Simulation summary

r²SCAN+rVV10 on rescaled rev-vdW-DF2 geometries run on Al/Sc-terminated Al3Sc(111) with one Al atom 2.5 Å below the surface replaced by Rh (remark: the same calculation in rev-vdW-DF2 missed its lab check on pure metals) finished: formation energy of substitutional Rh on the Al site (referenced to the elemental solids) = -0.78 eV, E_segr from a like site at 4.9 Å depth to this site (negative if exothermic) = 0.14 eV
LAK on r²SCAN geometries run on P63mc InN containing 2.0×10²¹ cm⁻³ of Sn_In substitutional defects (6.25% of In sites), periodic dopants in the neutral charge state, lattice vectors of the r2SCAN-relaxed undoped host, spin-orbit effects omitted (remark: not checked against measurements) finished: change in VBM energy due to doping, with the host atom cores as reference = -0.055 eV, band-unfolding weight of the VBM state = 89 %, Sn character of the VBM = 0.3 %, change in CBM energy due to doping, with the host atom cores as reference = -0.187 eV, conduction-band-edge spectral weight after doping = 97 %, percentage contribution of tin to the conduction band minimum (CBM) = 4.2 %
transition-state theory on HSE06//r²SCAN+rVV10 with r²SCAN+rVV10's prefactor run on P_1 on bare monoclinic HfO2(-111) (remark: the same calculation in r2SCAN+rVV10 missed its lab check on barriers) finished: hop frequency per pathway in the second easiest direction at 25 °C = 2.4e-17 s⁻¹, hop frequency per pathway in the second easiest direction at 100 °C = 1.8e-11 s⁻¹, hop frequency per pathway in the second easiest direction at 250 °C = 8.9e-05 s⁻¹, hop frequency per pathway in the second easiest direction at 400 °C = 0.46 s⁻¹
binary-encounter-Bethe (BEB) theory on G0W0 levels//ωB97X-D3(BJ) run on gaseous Ru(CO)(NH3), name: ammine(carbonyl)ruthenium (remark: not checked against measurements) finished: total ionization cross section at an incident electron energy of 8 eV = 0.620 Å², total ionization cross section at an incident electron energy of 10 eV = 2.12 Å², total ionization cross section at an incident electron energy of 12 eV = 3.44 Å², total ionization cross section at an incident electron energy of 15 eV = 5.30 Å², total ionization cross section at an incident electron energy of 20 eV = 8.20 Å², total ionization cross section at an incident electron energy of 30 eV = 12.0 Å²
ωB97M-V/SMD//B3LYP-D4 with no outer waters run on [Zr(C2H5O2)(OH)(H2O)5]²⁺ in aqueous solution, distorted capped octahedral, singlet, ligand bound by 1 alcohol O, protonated at alcohol O; ligand, in any protonation state: ethylene glycol finished: Wiberg index of the Zr–O_alc bond to the ligand = 1.03, WBI(Zr–OH) = 0.90, minimum zirconium–water Wiberg bond index = 0.26, maximum zirconium–water bond order (Wiberg) = 0.36
PBEsol run on polar Pca2₁ HfO2 with cation-site fractions of 3.12% Sr and 3.12% Mo, zero stress, single Hf30SrMoO64 SQS, homogeneous polarization switching via Pbcm, O ions crossing the cation planes (remark: not checked against measurements) finished: polarization reversal barrier = 155.0 meV per formula unit, energy of the switched state relative to the initial state, with the dopant sites unchanged = 1.4 meV per formula unit, ½ΔP on switching, c-axis component = 68.2 μC cm⁻²
r2SCAN run on amorphous Ga-Zn oxide (Ga:Zn = 1:1), O atom (neighbours Ga at 1.85 Å (which has 4 O), Ga at 1.86 Å (3 O), Zn at 1.91 Å (4 O); 2.82 Å from the defect) at an O vacancy holding one H (charge 0; as H on metal; the missing O was bonded to 1 Ga and 2 Zn; nearest metals Ga at 1.7 Å, Zn at 2.0 Å, Zn at 2.1 Å, Ga at 2.9 Å and Zn at 3.3 Å) (remark: a learned potential made the glass; it may ionize in a larger cell; this form is never the stable one in HSE06) finished: N_s↑ − N_s↓ in the atom's PAW sphere = 0.010 electrons, p-orbital spin population in the atom's PAW sphere = 0.027 electrons
PBEsol run on amorphous SiO2 surface with 4.1 OH groups per nm², band of the bend of OH bonded to Si (one mode per cell) at the reacting site after the step O-H* + O-SiMe2(NMe2)* → (O)2SiMe2* + HNMe2 (earlier: SiMe2(NMe2)2 binds at O-H and loses NMe2 as HNMe2), lateral cell size 1.5 nm² (remark: not checked against measurements; one small patch, and a learned potential made the glass; the product may have lower forms; rough, from few k-points) finished: infrared intensity per cell, sum of the two in-plane polarizations = 230 km/mol
PBEsol on HSE06 geometries run on monoclinic zirconia, F_O–Ca_Zr center, charge 0, spin 1/2, on the O site with 3 Zr at a mean 2.09 Å, about C1 symmetry, nucleus: Zr with 7 O at 2.05 to 2.30 Å, 4.03 Å from the atom with the most spin (remark: this charge is never the stable one) finished: Voronoi spin population of the atom = 0.008 electrons
optB88-vdW//rev-vdW-DF2 run on H* transfer to an acac ligand of Mo(acac)2* giving Mo(acac)* + Hacac* on Mo(111), Hacac: acetylacetone (enol), acac: acetylacetonate (remark: this method puts whole depositions too far uphill) finished: energy of reaction with all species adsorbed separately = 0.93 eV
r²SCAN on HSE06 geometries run on MgO (space group Fm-3m), Ga on Mg's site next to N on O's site, charge +1, spin 1/2, about C2v symmetry, nucleus: Mg with 5 O at 2.04 to 2.13 Å and 1 N at 2.17 Å, 2.17 Å from the atom with the most spin, mean of 4 alike (remark: the sign means little, as η is near 1) finished: ²⁵Mg quadrupolar coupling constant C_Q = -1.21 MHz
r²SCAN+rVV10 with HSE06 band edges run on orthorhombic Sb2Se3 (space group Pnma), N on Se's site, on the 4c site with 3 Sb neighbours at a mean 2.87 Å (remark: a charge may not be stable; this method missed its lab check) finished: transition level ε(+1/+4) measured from the VBM = 0.15 eV, transition level ε(+1/+4) measured down from the CBM = 1.26 eV
ωB97M-V/SMD//B3LYP-D4 run on the third transition state in the aqueous cleavage of the Al-Sb bond of Al(OH)2(H2O)-SbH2 (a cluster model of AlSb) by H3PO4, 3 further explicit waters, etchant at 1 mol/L, a path on which the metal first binds the new group; at this point: H transfer finished: intrinsic atomic orbital (IAO) charge of the departing antimony = -0.15 e
PBEsol run on ditantalum nitride (space group P-3m1, no. 164), tungsten atoms randomly occupying tantalum lattice sites, 12.1 defects per 100 lattice sites, i.e. 18% of the Ta sublattice finished: relative volume difference from the pristine crystal with the same number of sites (uncertain by 0.5 percentage points or more) = -1.7 %
PBEsol run on Cl diffusion along the coincidence interface of Rh(111) with O-terminated α-quartz SiO2(0001), matched at 13:4 surface cells, rotated by 13.9°, SiO2 strained by -1.5% and -1.5% (remark: the same calculation in r2SCAN missed its lab check; an idealized interface; may depend on the cell's width; metastable, as the host can rebuild around the defect) finished: solute segregation energy from the preferred site in bulk rhodium (negative for binding) = -3.11 eV
HSE06 run on alpha-Al2O3 (space group R-3c), interstitial Ta, charge +2, spin 1/2, about Ci symmetry, nucleus: Al with 6 O at 1.77 to 2.22 Å, 2.33 Å from the atom with the most spin, mean of 2 alike (remark: this charge is never the stable one; the isotropic part lacks core polarization) finished: smallest-magnitude principal component of A(²⁷Al) = -24.6 MHz, intermediate-magnitude principal component of A(²⁷Al) = -25.6 MHz, largest-magnitude principal value of the ²⁷Al hyperfine tensor = -27.2 MHz
HSE06 run on rhombohedral perovskite lanthanum aluminate, N_O–Mg_Al center, most stable geometry for each charge state (remark: rough, as the host's stress is far from linear; not checked against measurements) finished: shift per unit pressure of the (+4/+3) defect level measured from the valence band edge, E_T − E_V = -23 meV/GPa, linear pressure coefficient of E_CBM − ε(+4/+3) = 13 meV/GPa
r²SCAN on r²SCAN+rVV10 geometries run on OH-covered 4H-SiC (0001) face (one OH per topmost silicon atom), surface O atom (bonded to H and Si, and to Al of the adsorbate; donating an H bond to O; 0.1 Å above the adsorbate-free surface's top heavy atom) beside intact adsorbed AlMe2(OiPr), surface coverage 1.02 nm⁻² (remark: an idealized termination) finished: Q_Bader of O (ground state) = -1.56 e, q_Bader(O) with the core hole (hole charge included) = -0.95 e
r2SCAN run on indium phosphide (space group F-43m, no. 216), (111) surface plane, 20.5 Å thick slab with In- and P-terminated faces, cleaved between planes 2.56 Å apart, relaxed in a (1×1) surface cell (remark: may depend on the slab's thickness; on a k-mesh that may miss the band edges) finished: calculated slab E_g (incl. surface states) = 0.00 eV
r²SCAN with half a core hole run on amorphous In-Ga-Zn oxide (In:Ga:Zn = 1:4:1), O atom (neighbours Ga at 1.84 Å (which has 4 O), Zn at 1.99 Å (4 O), In at 2.11 Å (6 O); 2.58 Å from the defect) at an O vacancy (charge 0; the missing O was bonded to 2 Ga and 1 Zn; nearest metals Ga at 1.5 Å, Ga at 1.6 Å, Zn at 2.2 Å, Zn at 3.6 Å and Zn at 3.6 Å), 1 eV broadening, energy scale calibrated to ZnO's measured peak (remark: not checked against measurements; a learned potential made the glass) finished: O K-edge absorption intensity at the top of peak 1 of 3 (as a cross section) = 1.09 Mb, O K-edge XANES peak height (absolute cross section, 2nd of 3 peaks) = 1.01 Mb, O K-edge XAS peak height (absolute cross section, 3rd of 3 peaks) = 0.52 Mb
ωB97M-V/SMD//B3LYP-D4 run on the first transition state in the aqueous cleavage of the Si-Ge bond of Si(OH)3-GeH3 (a cluster model of SiGe) by HF with H3O⁺, 3 further explicit waters, etchant at 1 mol/L, its parts already together, associative path; at this point: Si-F forms and 2 H transfers finished: Wiberg bond index of the Si–Ge bond to the leaving group = 0.90, q_IAO(central Si) = 1.56 e, intrinsic atomic orbital (IAO) charge of the departing germanium = 0.16 e, WBI of the forming Si–F bond = 0.21
HISS run on interstitial H near the interface of amorphous Al2O3 on amorphous Si3N4, 4.6 Å into the amorphous Al2O3 from interface 1, bonded to 1 O at charge +1, bonded to 1 Al at charge -1, Fermi level at the VBM of amorphous Si3N4, against H2 molecules (remark: one site in one model; not checked against measurements) finished: E_form(q = -1) = 1.99 eV
rev-vdW-DF2 on r²SCAN+rVV10 geometries run on a-InGaZnO4, one Ne atom, at one cell's bottleneck, in a ring of 2 Ga, 2 In, 1 Zn and 5 O atoms, centred 1.79 Å from the nearest atom of the undisturbed glass, closest contact Ne to O 2.31 Å (remark: not checked against measurements; a learned potential made the glass; bonds of the glass change) finished: activation energy for permeation, from the gas phase to the top of the easiest path through the glass = 2.44 eV, migration energy E_m (deepest site to the peak of the lowest-barrier path across the glass) = 1.68 eV
ωB97X-D3(BJ) run on gas-phase protolysis TaH3Cp2 + HCOOH → TaH2(HCOO)Cp2 + H2 finished: entropy of activation at 298 K and 1 bar (singlet pathway, from separated reactants) = -165.2 J/(mol K), ΔZPE‡ (singlet, relative to separated reactants) = -3.0 kJ/mol
LAK on r²SCAN geometries run on amorphous indium gallium zinc oxide with an atomic ratio of In:Ga:Zn = 3:2:1, O atom (bonded to 1 In, 1 Ga and 2 Zn; 2.82 Å from the defect) at interstitial H (charge +1; as a hydroxyl; nearest metals Zn at 2.4 Å, Ga at 2.5 Å, Zn at 2.5 Å, In at 2.9 Å and In at 3.1 Å) (remark: such values missed their lab check; a learned potential made the glass) finished: C_Q(¹⁷O) = -2.90 MHz
HSE06 run on anatase titanium dioxide, Cr_Ti, charge +1, spin 1/2, about Cs symmetry, nucleus: Cr with 6 O at 1.63 to 2.07 Å, part of the defect and with the most spin finished: Voronoi spin population of the atom = 1.177 electrons, N_s↑ − N_s↓ in the atom's PAW sphere = 0.009 electrons, p-orbital spin population in the atom's PAW sphere = 0.014 electrons, N_d↑ − N_d↓ in the atom's PAW sphere = 1.169 electrons
r2SCAN run on Ru (space group P63/mmc), cleavage through a sheet of Hf on Ru sites in the (0001) plane, 3.95 Hf per nm² or 1 per 4 primitive cells of the plane, neutral cell, cut between atomic planes 2.13 Å apart (remark: not checked against measurements) finished: change in unrelaxed cleavage energy per Hf atom with respect to the pristine crystal = -0.51 eV, critical cleavage stress σ_c for rigid separation = 36.6 GPa, relative change in peak traction with respect to the pure crystal = -7.7 %
r2SCAN run on substitutional lithium on an tungsten site in a-WSi2, site average (remark: not checked against measurements; a learned potential made the glass) finished: energy of substitution with Li and W chemical potentials taken from the bulk elements = 0.74 eV
PBE0-D4//rev-vdW-DF2 run on sublimation Cd2(C12H28NP2Se2)2(Me)2(s) → Cd2(C12H28NP2Se2)2(Me)2(g) (C12H28NP2Se2 has SMILES CC(C)P(=[Se])(N=P([Se-])(C(C)C)C(C)C)C(C)C), molecular solid crystallizing in P-1, primitive cell containing 1 formula unit (remark: the same calculation in rev-vdW-DF2 missed its lab check on differences between like compounds) finished: electronic energy change on sublimation (no vibrational terms) = 209.7 kJ/mol, molar sublimation enthalpy Δ_subH_m(298 K) = 206.7 kJ/mol, change in D4 dispersion energy on sublimation (static, gas minus crystal) = 230.5 kJ/mol
r2SCAN run on amorphous In-Ga oxide (In:Ga = 1:2), O atom (bonded to 1 In and 2 Ga; 3.16 Å from the defect) (the higher in shift of 2 such) at interstitial H (charge +1; as a hydroxyl; nearest metals Ga at 2.5 Å, In at 2.9 Å, In at 2.9 Å, Ga at 3.0 Å and Ga at 3.2 Å) (remark: not checked against measurements; a learned potential made the glass; the structure isn't a minimum in HSE06; without the cell's charged background, about 0.2 eV higher per unit of positive charge; with the core hole its sign may differ) finished: initial-state oxygen 1s core-electron binding energy minus its mean value in the film without defects = 0.33 eV, initial-state ΔBE(O 1s) vs. the same atom without the defect = 0.01 eV
HSE06 on r²SCAN geometries run on amorphous oxide of In and Zn in the atomic ratio 1:1, O atom (bonded to 3 In and 1 Zn; 3.98 Å from the defect) at an O vacancy (charge +2; the missing O was bonded to 1 In and 2 Zn; nearest metals Zn at 2.0 Å, In at 2.1 Å, Zn at 2.4 Å, Zn at 3.4 Å and Zn at 3.4 Å) (remark: such values missed their lab check; a learned potential made the glass; includes a lasting rearrangement of the glass) finished: C_Q(¹⁷O) = -1.34 MHz
PBEsol on r²SCAN geometries run on TiN(001)/a-HfO2/TiN(001) stack, F on O's site (2.0 Å into the amorphous HfO2 from the electrode's outer plane; nearest its centre are F at 0.0 Å, Hf at 2.1 Å and Hf at 2.1 Å) in a stack (remark: atoms' shifts narrowly missed their lab check; one small model of the interface; the stack has a lower, rebuilt form) finished: defect-induced N 1s XPS binding energy shift in the initial-state approximation for the one atom of the higher-valued of 2 types located 2.9 Å from the center of the defect = 0.10 eV, defect-induced initial-state O 1s CLS of a single atom at 2.9 Å from the centre of the defect = 0.10 eV, defect-induced initial-state N 1s CLS of a single atom at 3.0 Å from the centre of the defect = 0.04 eV, defect-induced initial-state O 1s CLS of a single atom at 3.0 Å from the centre of the defect = 0.14 eV, defect-induced initial-state O 1s binding-energy shift averaged over 2 atoms 3.1 Å from the defect center = 0.09 eV, defect-induced initial-state O 1s CLS of a single atom at 3.3 Å from the centre of the defect = 0.07 eV